P substituting for Si at the coincidence interface of tetragonal WSi2(110) with Ti-terminated TiN(111), areal solute density 1/0.71 nm⁻², commensurate 4:9 surface cells, θ = 0.2°, ε(TiN) = 1.2%, 0.4% by RPBE (remark: the same calculation in r2SCAN missed its lab check; an idealized interface, with no sites tried inside the TiN; the conductor would break within itself first) -> Rice-Wang embrittlement energy per solute atom, signed negative for embrittlers and positive for cohesion enhancers, solute ending up on the WSi2 fracture surface 0.03 eV
S-for-Si substitution at the NiSi2(111)/3C-SiC(111) coincidence-lattice interface with Si/Si terminations, areal solute density 1/1.13 nm⁻², commensurate 9:13 surface cells, θ = 13.9°, ε(SiC) = 2.9%, 2.9% by RPBE (remark: the same calculation in r2SCAN missed its lab check; an idealized interface, with no sites tried inside the SiC; the conductor would break within itself first; includes a transfer of charge that parted faces wouldn't have) -> Rice-Wang embrittlement energy per solute atom, signed negative for embrittlers and positive for cohesion enhancers, solute ending up on the SiC fracture surface -1.98 eV
Cu at the symmetric [1-100] tilt grain boundary with (11-21) boundary plane in hcp Ru, 1 solute atom per 0.84 nm² by DFT (PBEsol) (remark: only its sign in r2SCAN was checked against measurements) -> free-surface minus interface segregation energy per solute atom (Rice-Wang, negative = embrittling), with the most stable site on either fracture surface -1.00 eV
P substituting for Al at the coincidence interface of Al-terminated θ-CuAl2(001) with TiN(001), one solute atom per 0.72 nm², matched at 1:4 surface cells, rotated by 0°, TiN strained by 0.3% and 0.3% by RPBE (remark: the same calculation in r2SCAN missed its lab check; an idealized interface, with no sites tried inside the TiN) -> Rice-Wang embrittlement energy per solute atom, signed negative for embrittlers and positive for cohesion enhancers, solute ending up on the TiN fracture surface 0.48 eV